Crystal; System; Functional; Remark; Harmonic frequency [1/cm]; ω_harm (D in place of H) [1/cm]
α-cristobalite SiO2(101) with 4.9 single silanols per nm²; "band of the Hf-O stretch of OH bonded to Hf (the highest in wavenumber of 3 such; one mode per cell) at the reacting site after the step O-HfCl(OH)2* + H2O → O-Hf(OH)3* + HCl (earlier: HfCl4 binds at O-H and loses Cl as HCl, then H2O replaces the grafted group's Cl with OH, releasing HCl (twice)), 1.6 nm² cell"; r2SCAN+rVV10; "such values missed their lab check in r2SCAN+rVV10; the product may have lower forms; less sure, as it couples to atoms that were held"; 698; 679